amorphous phase of Al2O3, reaction Al-O + NH3 → Al-NH2 + H-O of one molecule with one Al-O bond, initial state with the molecule next to one 1.83 Å bond chosen for a low-lying saddle point, target Al bound to 5 O, departing O bound to 3 Al at 118° and 148° from the bond / r2SCAN+rVV10 (remark: a learned potential made the glass; other bonds change too) / Bader charge on the attacked Al atom 2.51 e / Bader charge on the leaving O atom -1.65 e / Bader charge q of the N from the incoming molecule -1.40 e / QTAIM charge of the transferred H atom 0.50 e